Calculated properties

At the B3LYP-D4/C-PCM level, the aqueous cleavage of the Si-O bond of Si(OSi(OH)3)2(OH)-OSi(OH)3 (a cluster model of SiO2) by HF (explicit solvation by 3 further H2O, 1 mol dm⁻³ etchant, by an associative mechanism) (remark: this method missed its lab check) shows a Gibbs free energy at 25 °C of the upper point relative to the lower point (points taken from the ωB97M-V barrier) of 50.6 kJ/mol.
At the B3LYP-D4/C-PCM level, the reaction of HCl with GeCl(OH)2–OGeH3 (model compound for GeO2) that cleaves the Ge–O linkage in aqueous solution (associative reaction path, 1 M etchant as a preformed complex, 3 added explicit waters) (remark: this method missed its lab check) shows a Gibbs free energy at 25 °C of the upper point relative to the lower point (points taken from the ωB97M-V barrier) of 26.1 kJ/mol.
According to B3LYP-D4/C-PCM, the aqueous cleavage of the Si-N bond of Si(OH)2-NH in the ring Si(OH)2NH(SiH2NH)2 (a cluster model of silicon nitride) by water (model with 3 extra explicit waters, reacting directly in pure water without forming an adduct) (remark: this method missed its lab check; ωB97M-V's Si-N barriers are far below those from measured etch rates) has a Gibbs free energy at 25 °C of the upper point relative to the lower point (points taken from the ωB97M-V barrier) of 93.2 kJ/mol.
At the B3LYP-D4/C-PCM level, the reaction Si(OH)2F-SiH3 + H2O (Si-Si cleavage, aqueous, Si cluster model) (pure water, 3 explicit water molecules added, via the associative pathway) (remark: this method missed its lab check) shows a Gibbs free energy at 25 °C of the upper point relative to the lower point (points taken from the ωB97M-V barrier) of 97.6 kJ/mol.